Computed values

With DD-PBE0 on HSE06 geometries, we obtain for Ca_Ga-V_O in monoclinic gallium oxide (charge +3, spin 1, on the Ga site with 4 O at a mean 1.84 Å and the O site with 3 Ga at a mean 1.91 Å, about C1 symmetry, nucleus: Ca with 5 O at 2.09 to 2.50 Å, part of the defect, 2.37 Å from the atom with the most spin) (remark: the isotropic part lacks core polarization) an isotropic ⁴³Ca hyperfine coupling a of 2.88 MHz and an anisotropic ⁴³Ca hyperfine constant b (A∥ = a + 2b) of 0.06 MHz.